When Al(N(CH3)2)3 adsorbed on Al-terminated θ-CuAl2(001) precovered with 3.3 (Cp) per nm² (1.83 nm² surface supercell) is calculated with optB88-vdW//rev-vdW-DF2 (remark: the same calculation in rev-vdW-DF2 missed its lab check on clean surfaces; it binds differently on the clean surface), the change in adsorbate binding energy from the clean surface (positive = weakened, negative = strengthened) is 1.62 eV.